DFT results

r2SCAN+U shifted to the HSE06 gap run on Mn₂VO₄(OH) (space group Pnma) finished: refractive index at long wavelengths = 2.08, electronic permittivity = 4.33, refractive index at 589 nm = 2.19, birefringence at long wavelengths = 0.050, birefringence at 589 nm = 0.056, Abbe number = 10
r2SCAN shifted to the HSE06 gap run on PrMo₂SbO₉ (space group C2/c) finished: refractive index at long wavelengths = 2.00, electronic permittivity = 4.00, refractive index at 589 nm = 2.06, birefringence at long wavelengths = 0.028, birefringence at 589 nm = 0.032, Abbe number = 24
r2SCAN+rVV10 shifted to the HSE06 gap run on NpBr₄Cl₂ (space group P-1) finished: refractive index at long wavelengths = 2.35, electronic permittivity = 5.52, refractive index at 589 nm = 3.13, birefringence at long wavelengths = 0.243, birefringence at 589 nm = 0.554, onset of direct absorption at 1 per μm = 1.81 eV
r2SCAN shifted to the HSE06 gap run on KBe₄P₃ (space group P4/mmm) finished: refractive index at long wavelengths = 2.77, electronic permittivity = 7.70, refractive index at 589 nm = 2.91, birefringence at long wavelengths = 0.111, birefringence at 589 nm = 0.009, onset of direct absorption at 1 per μm = 1.65 eV